DFT results

| Compound | Symmetry | Case | Theory | Remark | Result |
|---|---|---|---|---|---|
| gas-phase conversion of SiHCl3 to SiCl3NHN(CH3)2 via protonolysis by (CH3)2NNH2 with release of H2 | - | - | transition-state theory with Eckart tunneling on r2SCAN-D4//ωB97X-D3(BJ) | the same calculation in ωB97M-V missed its lab check on rates | log₁₀ of the second-order rate constant (cm³ molecule⁻¹ s⁻¹) in the infinite-pressure limit at 100 °C -33.2; log₁₀ of the second-order rate constant (cm³ molecule⁻¹ s⁻¹) in the infinite-pressure limit at 200 °C -29.7; log₁₀ of the second-order rate constant (cm³ molecule⁻¹ s⁻¹) in the infinite-pressure limit at 300 °C -27.2; log₁₀ of the second-order rate constant (cm³ molecule⁻¹ s⁻¹) in the infinite-pressure limit at 400 °C -25.5 |
| Cl-terminated Si(100)-(2×1) (one Cl per dimer atom) | - | one impact of a neutral 25 eV Ar atom, incident along the normal, on a line that passes 1.91 Å from Si 1.2 Å below the top and 0.14 Å from Si 2.5 Å below the top, slab at 0 K, depths below the host's highest atom, negative above it | r2SCAN molecular dynamics | one trajectory, not a mean | ΔE_pot at 557.2 fs 11.28 eV |
| tetragonal Ir1 O2 | P42/mnm | one H atom captured by the O monovacancy, hydrogen with 3 Ir and 1 O in its coordination shell | r2SCAN+rVV10 on rescaled r2SCAN geometries | not checked against measurements | vacancy trapping energy of interstitial hydrogen neglecting zero-point energy (positive when trapping is favorable) 0.83 eV; E_b(H–vacancy) for interstitial H (positive = bound, incl. r²SCAN ZPE) 0.99 eV |
| hafnium-alloyed rutile TiO2 containing 5 Hf in place of Ti per 8 formula units | - | one SQS supercell, lattice relaxed at 0 GPa, space group Imm2, axes as in ideal rutile with a ≤ b | LDA | the same calculation in PBEsol on the r2SCAN+rVV10 structure missed its lab check | optical relative permittivity parallel to a 5.38; relative permittivity at optical frequencies for E ∥ b 5.38; cc component of the high-frequency dielectric tensor ε_∞ 6.23 |
| perovskite-phase CaZrO3 | - | (001) epitaxial film at a biaxial misfit strain of +2%, P21/m phase | r2SCAN+rVV10 | not checked against measurements | average length of the bonds to calcium 2.465 Å; length of the shortest bond to any calcium atom 2.343 Å; effective coordination number (ECoN) of Ca 6.2; maximum deviation of calcium from its ideal crystallographic position 0.31 Å; average length of the bonds to zirconium 2.111 Å; length of the shortest bond to any zirconium atom 2.077 Å |
| otherwise H-passivated Si(110) surface | - | reaction Ge2H6(g) → GeH3* + GeH3* (dissociative adsorption) at two bonded surface atoms (bare Ge and bare Ge), slab model with a 1.25 nm² lateral cell | HSE06-D3(BJ)//r2SCAN+rVV10 with a ωB97M-V cluster correction | r2SCAN+rVV10 missed its lab check on barriers; other bonds change too; the product isn't quite the equation's | barrier for the reverse reaction 1.10 eV |
| dissociation of an isolated AlF3 molecule into AlF2 and F⁻ upon capture of a free electron | - | - | PBE0-D3(BJ)//ωB97X-D3(BJ) | not checked against measurements | 0 K thermochemical limit for the reaction 3.14 eV |
| reaction AgCl(CO)(g) → Ag(CO)(g) + Cl(g) | - | - | PBE0-D3(BJ)//ωB97X-D3(BJ) | not checked against measurements | dissociation energy at 0 K 4.18 eV |
| AlF on Al-terminated Al3Ti(110) | - | - | detailed balance with unit sticking on RPBE//rev-vdW-DF2 | the same calculation in rev-vdW-DF2 missed its lab check on binding energies | log10 of the rate constant for desorption in s⁻¹ at 200 °C -1.4; log10 of the rate constant for desorption in s⁻¹ at 300 °C 1.5; log10 of the rate constant for desorption in s⁻¹ at 400 °C 3.5 |
| amorphous In-Ga oxide (In:Ga = 1:2) | - | O atom (neighbours Ga at 1.95 Å (which has 5 O), In at 2.10 Å (6 O), In at 2.11 Å (6 O); 3.62 Å from the defect) at an O vacancy (charge 0; the missing O was bonded to 2 In and 1 Ga; nearest metals Ga at 1.6 Å, In at 1.9 Å, In at 2.4 Å, Ga at 3.0 Å and Ga at 3.4 Å) | HSE06 on r2SCAN geometries | such values missed their lab check; a learned potential made the glass | ¹⁷O C_Q 5.44 MHz; quadrupolar asymmetry parameter η_Q 0.33 |
| gas-phase reaction GeH3(NHtBu) → GeH3 + NHtBu | - | - | PBE0-D3(BJ) | - | reactant Ge-N distance to the leaving group 1.835 Å; summed Wiberg-Mayer bond order to the departing ligand 0.91; relaxed force constant of the bond that breaks 321 N/m; atoms-in-molecules (AIM) charge on the leaving ligand in the reactant -0.52 e; vertical bond dissociation energy, electronic energy only 330 kJ/mol |
| amorphous In-Ga-Zn oxide (In:Ga:Zn = 3:1:2) | - | O atom (bonded to 2 In and 2 Zn at 1.95 to 2.30 Å), defect-free, quenched sample 3 | LAK on r2SCAN geometries | such values missed their lab check; a learned potential made the glass; the sign means little, as η is near 1 | ¹⁷O C_Q 2.36 MHz |
| a-InGaZnO (In:Ga:Zn = 1:1:2) | - | In atom (bonded to 4 O; to 5 O without the defect; 3.01 Å from the defect) at an O vacancy holding one H (charge -1; as H on metal; the missing O was bonded to 2 Ga and 1 Zn; nearest metals Ga at 1.6 Å, Zn at 2.0 Å, In at 3.0 Å, Zn at 3.2 Å and Zn at 3.4 Å) | r2SCAN | such values missed their lab check, which had only other elements; a learned potential made the glass; it may ionize in a larger cell; metals trap two of the electrons, and in HSE06 such forms are almost never as stable as charge +1; includes a lasting rearrangement of the glass | quadrupole coupling constant C_Q of ¹¹⁵In -268 MHz; quadrupolar asymmetry parameter η_Q 0.66 |
| Al(CH3)3F adsorbed on Rh(111) | - | - | r2SCAN+rVV10//rev-vdW-DF2 | the same calculation in rev-vdW-DF2 missed its lab check; a bond is so stretched that an adsorbate may be little more than its pieces; a pose with a barely broken bond is lower; some starts fell apart, so it may be short-lived; the slab's lower magnetic state isn't used | formation energy (reference phases: Al(s), CH4(g), HF(g), H2(g)) -0.46 eV |
| AlFI adsorbed on Al/Ni-terminated NiAl(110) | - | - | rev-vdW-DF2 | - | q_ads (Bader) 0.16 e; ΔWF on adsorption, 0.94 nm² per adsorbate 0.27 eV; highest unscaled harmonic adsorbate frequency ω_max 536 cm⁻¹ |
| N2O* on Ir(111) | - | - | optB88-vdW//rev-vdW-DF2 | the same calculation in rev-vdW-DF2 missed its lab check on binding energies | adsorption Gibbs free energy ΔG_ads(T, p) at T = 200 °C and p = 10 Pa, harmonic approximation 0.57 eV; adsorption Gibbs free energy ΔG_ads(T, p) at T = 300 °C and p = 10 Pa, harmonic approximation 0.81 eV; adsorption Gibbs free energy ΔG_ads(T, p) at T = 400 °C and p = 10 Pa, harmonic approximation 1.05 eV |
| orthorhombic N2 O1 Si2 | Cmc21 | point defect C_N, charge 0, spin 1/2, about C1 symmetry, nucleus: Si with 1 O at 1.62 Å, 2 N at 1.72 to 1.73 Å and 1 C at 1.81 Å, 1.81 Å from the atom with the most spin | DD-PBE0 on HSE06 geometries | the isotropic part lacks core polarization | ²⁹Si isotropic hf coupling (A_xx + A_yy + A_zz)/3 35.6 MHz; axial component b of the ²⁹Si hyperfine tensor (A∥ = a + 2b) -1.27 MHz |
| Ru_6 cluster on the clean wurtzite ZnO(10-10) surface | - | lowest-energy 2D structure, lying flat | r2SCAN+rVV10 | the flat form isn't level | minimum Ru–Ru distance within the cluster 2.25 Å; d_min(O_surf) 1.89 Å; net atomic charge summed over the cluster, Bader method 0.62 e; net spin magnetization of the cluster by Hirshfeld partitioning 0.0 μB; cluster/support interaction energy with the isolated cluster kept at its adsorbed geometry (positive for attraction) 7.80 eV |
| amorphous LaAlO3 network | - | reaction La-O + NH3 → La-NH2 + H-O of one molecule with one La-O bond, at one typical 2.59 Å bond of the attacked LaO7 unit, leaving-group O attached to 1 Al and 3 La, its other bonds at 92°, 99° and 102° to this one | r2SCAN+rVV10 | a learned potential made the glass; other bonds change too | zero-point correction ΔE_ZPE for the intact molecule adjacent to the bond before reaction (vs. isolated molecule and pristine glass) 0.13 eV; zero-point vibrational energy correction to the reaction energy (isolated molecule and bare glass as reactants) 0.09 eV |
| Zn at the Rh/β-Si3N4 coincidence phase boundary, (111) plane of Rh against (0001) plane of β-Si3N4 | - | areal solute density 1/1.56 nm⁻², commensurate 25:3 surface cells, θ = 30°, ε(Si3N4) = 2%, 2% | RPBE | not checked against measurements; an idealized interface, with no sites tried inside the Si3N4 | solute binding energy at the most stable site relative to a substitutional site in bulk Rh, negative if bound -0.53 eV |
| O_i near the a-SiO2/a-InGaZnO4 interface | - | 3.2 Å into the amorphous InGaZnO4 from interface 2, bonded to 2 In + 1 O at charge +1, bonded to 3 In + 1 Zn at charge -2 | HSE06 | one site in one model; includes a wider rearrangement of the stack; this method missed its lab check | effective correlation energy U_eff at charge state 0 1.57 eV; effective correlation energy U_eff at charge state -1 -1.52 eV |
| step from cyclo[C(CHCH3)CHCHCHCHCH]* and O* (initial state) to cyclo[C(CHCH2)CHCHCHCHCH]* and OH* (final state) on the Mo(111) facet | - | - | rev-vdW-DF2 | not checked against measurements | ΔE_r (each adsorbed species calculated separately) 0.31 eV |
| α-cristobalite SiO2(101) with 4.9 Q³ silanols/nm² | - | Ta atom (bonded to 5 Cl, and to O of the surface) of intact adsorbed TaCl5, surface coverage 0.61 nm⁻² | PBEsol ΔSCF on r2SCAN+rVV10 geometries | its lab check passed, but had no case like this; its calibration, in a metal, may not carry over; less sure for a transition metal in a compound | Ta 4f7/2 binding energy (referenced to the vacuum level of the adsorbate-free surface, calibrated to one measured line) 32.37 eV |
| gas-phase protolysis Pt(MeCp)(CH3)3 + CH3CH(CH3)OH → Pt(CH3CH(CH3)O)(MeCp)(CH3)2 + CH4 | - | - | transition-state theory with Eckart tunneling on PBE0-D3(BJ)//ωB97X-D3(BJ) | the same calculation in ωB97M-V missed its lab check on rates | log₁₀ of the second-order rate constant (cm³ molecule⁻¹ s⁻¹) in the infinite-pressure limit at 100 °C -39.6; log₁₀ of the second-order rate constant (cm³ molecule⁻¹ s⁻¹) in the infinite-pressure limit at 200 °C -34.8; log₁₀ of the second-order rate constant (cm³ molecule⁻¹ s⁻¹) in the infinite-pressure limit at 300 °C -31.6; log₁₀ of the second-order rate constant (cm³ molecule⁻¹ s⁻¹) in the infinite-pressure limit at 400 °C -29.3 |
| Sn in place of one Co atom 0.7 Å below the Si-terminated CoSi2(111) surface | - | Sn relaxes off the site | r2SCAN+rVV10 on rescaled rev-vdW-DF2 geometries | the same calculation in rev-vdW-DF2 missed its lab check on pure metals; the thin clean slab is slightly more stable with its upper planes slid; reference state: metastable, as a structure with a displaced host atom lies lower | energy change on moving the impurity to this site from an equivalent site 3.8 Å below the surface -2.67 eV |
| Cu2O(100) (native Cu oxide model, 5.6 bridging OH/nm²) vs. a-SiO2 (4.1 OH/nm²) | - | initial uptake of HfCl4 after the inhibitor aniline (100 Pa; a full layer wherever it stays), P_prec = 10 Pa | transition-state theory on optB88-vdW//r2SCAN+rVV10 (no better than guessing on published processes) | r2SCAN+rVV10 missed its lab check on sticking probabilities; first steps on ideal surfaces, not a film's selectivity; one patch of a glass that a learned potential made; the limits are for a further step that takes 1 s or no time; the slab has a lower form; this approach missed its lab check on selectivity | lower bound on log₁₀(r_Cu,ox/r_SiO2) for oxidized Cu at 150 °C -21.0; lower bound on log₁₀(r_Cu,ox/r_SiO2) for oxidized Cu at 250 °C -17.7; lower bound on log₁₀(r_Cu,ox/r_SiO2) for oxidized Cu at 350 °C -15.5; upper limit of log10 of the uptake rate on oxidised Cu over that on SiO2 at 150 °C -17.8; upper limit of log10 of the uptake rate on oxidised Cu over that on SiO2 at 250 °C -15.2; upper limit of log10 of the uptake rate on oxidised Cu over that on SiO2 at 350 °C -13.3 |
| amorphous InZnO_x (In/Zn = 5/1) | - | O atom (bonded to 4 In; 2.64 Å from the defect) at interstitial H (charge -1; as H on metal; nearest metals In at 1.9 Å, In at 2.0 Å, In at 2.7 Å, In at 2.9 Å and In at 3.4 Å) | HSE06 on r2SCAN geometries | such values missed their lab check; a learned potential made the glass; usually not the lowest form at this charge; includes a lasting rearrangement of the glass | ¹⁷O C_Q -3.09 MHz |
| OH occupying one S site in an unsupported 1T-phase SnS2 monolayer | - | - | HSE06 | a shallow level, mostly set by the cell's size; depends on the cell's size; such values missed their lab check | (1+/0) donor level above the valence band 2.09 eV; (1+/0) donor level below the conduction band 0.43 eV; position of the +1/0 defect transition level relative to E_vac -5.35 eV |
| reaction Ru(C6H6)(chd)* + O* → Ru(cyclo[CH2CHCHCHCHCH])(C6H6)* + OH* on Ru(0001) precovered with 7.5 O per nm² | - | 1.59 nm² cell, chd: 1,3-cyclohexadiene | harmonic transition-state theory on optB88-vdW//rev-vdW-DF2 | the same calculation in rev-vdW-DF2 missed its lab check on clean surfaces' barriers; may be too fast, as any rise to the separated fragments isn't counted | log10 of the forward reaction rate per site in s⁻¹ at unit coverages and 200 °C 1.1; log10 of the forward reaction rate per site in s⁻¹ at unit coverages and 300 °C 3.2; log10 of the forward reaction rate per site in s⁻¹ at unit coverages and 400 °C 4.7 |
| V_O defect in amorphous In-Ga-Zn oxide, In/Ga/Zn = 1/2/1 | - | S3 (171-atom structural model) | HSE06 (relaxed in HSE06) + transition-state theory with r2SCAN prefactors | a learned potential made the glass; not checked against measurements; the highest saddle's energy is only estimated; corrected for the glass's own relaxation | log10 D (cm²/s) at 100 °C, q = +2 -22.8; log10 D (cm²/s) at 200 °C, q = +2 -18.4; log10 D (cm²/s) at 300 °C, q = +2 -15.6; log10 D (cm²/s) at 400 °C, q = +2 -13.5 |
| a-InGaZnO (In:Ga:Zn = 3:1:1) | - | Ga atom (with a share of the trapped electrons; neighbours O at 1.83, 1.85 and 1.90 Å; nearest metal In at 2.64 Å; 2.47 Å from the defect) at an O vacancy holding one H (charge -1; as H on metal; the missing O was bonded to 2 In and 2 Zn; nearest metals Zn at 2.0 Å, In at 2.3 Å, In at 2.4 Å, Ga at 2.5 Å and Zn at 2.6 Å) | r2SCAN | such values missed their lab check; a learned potential made the glass; it may ionize in a larger cell; metals trap two of the electrons, and in HSE06 such forms are almost never as stable as charge +1 | NQCC C_Q for Ga-71 16.6 MHz; quadrupolar asymmetry parameter η_Q 0.51 |
| hydroxylated m-HfO2(-111) with 2.3 terminal and 2.3 bridging OH groups per nm² | - | band of the Hf-O stretch of OH bonded to two Hf (mixed with the skeletal bend at Hf bonded to two Cl and four O; one mode per cell) at the reacting site after the step O-HfCl3* + H2O → O-HfCl2(OH)* + HCl (earlier: HfCl4 binds at O-H and loses Cl as HCl), computational cell 1.3 nm² in area | PBEsol | the product may have lower forms | mean length of the bonds involved in the stretch 2.144 Å |